Simulation summary

Crystal; Space group; Theory; Reflectance (450 nm) [%]; Reflectance (550 nm) [%]; Reflectance (633 nm) [%]; Reflectance (650 nm) [%]
Sc4Pt2Zn3; P-3m1; r²SCAN; 39; 51; 64; 65
MgTi5Ir6; Immm; r²SCAN; 55; 54; 54; 54
MoSiZr; Pmmn, #59; r²SCAN; 54; 55; 53; 54
AlGeSc; Cmcm, #63; r²SCAN; 51; 53; 54; 55
Ca2MgIn9; P4/mmm; r²SCAN; 82; 85; 85; 85
Au3CuPd2; Cmmm, #65; r²SCAN; 51; 58; 62; 63
IrLa6Zn5; Cmmm, #65; r²SCAN; 59; 61; 58; 58
HfPdZn11; C2/m, #12; r²SCAN; 53; 56; 59; 59
BiNiY; P63mc, #186; r²SCAN; 44; 49; 53; 53
S2SnZr; P63/mmc, #194; r²SCAN; 36; 34; 43; 45
B7RuZr3; Cmcm, #63; r²SCAN; 46; 48; 50; 50
AsFeTi; P4/nmm, #129; r²SCAN; 51; 55; 59; 60
AsGa2Ta5; Fmmm, #69; r²SCAN; 50; 53; 53; 54
Fe2ScTi; P4/mmm, #123; r²SCAN; 47; 48; 52; 52
Mg2Rh2Zn3; C2/m, #12; r²SCAN; 41; 56; 58; 58
GaRu3W2; P4/mmm, #123; r²SCAN; 58; 60; 60; 59
MoZn; P21/m; r²SCAN; 55; 56; 56; 56
L21 MgNi2Sb; -; r²SCAN; 45; 62; 55; 53
C2GeNb4S; P-6m2, #187; r²SCAN; 47; 54; 58; 59
MgNb5O8; P4/m; r²SCAN; 40; 41; 35; 35
MgNi3Si2; P63/mmc, #194; r²SCAN; 48; 50; 55; 56
Ca5Zn4; C2/m, #12; r²SCAN; 65; 71; 78; 79
Ag2AlBaGa; Imm2, #44; r²SCAN; 58; 61; 64; 65
ordered Rb0.5Na0.5N2; I41/amd, #141; r²SCAN; 1; 54; 62; 66
ordered IrTeBr0.5Cl0.5; Pmm2, #25; r²SCAN+rVV10; 32; 38; 42; 43
IrNiSr2Zn6; R-3m, #166; r²SCAN; 42; 43; 42; 43
Ni3VZn2; P4/mmm, #123; r²SCAN; 55; 60; 62; 61
Al2Ga4Sr3; C2/m, #12; r²SCAN; 57; 57; 54; 53
In2MgNiRh4; P4/mmm, #123; r²SCAN; 56; 58; 59; 59
AuMgNi4; F-43m, #216; r²SCAN; 56; 57; 62; 62
La3Mg2Zn7; R-3m, #166; r²SCAN; 59; 61; 61; 62
MgN6Sc5; C2/m, #12; r²SCAN; 26; 25; 18; 16